First-principles data

crystal, symmetry, system, functional, remark, axial ⁴⁷Ti hyperfine coupling b (A∥ = a + 2b) [MHz]
rutile TiO2, "P4_2/mnm, no. 136", "H_i–H_i center, charge 0, spin 1, about C1 symmetry, nucleus: Ti with 6 O at 1.98 to 2.04 Å, with the most spin", DD-PBE0 on HSE06 geometries, "hardly checked against measurements for such a metal; the orbital term is left out, and may be large", 5.45
diamond cubic Si, "Fd-3m, no. 227", "Ti_i, charge +1, spin 3/2, about Td symmetry, nucleus: Ti with 10 Si at 2.47 to 2.77 Å, part of the defect and with the most spin", HSE, "transition-metal guests' couplings missed their lab check; the orbital term is left out, and may be large", 0.00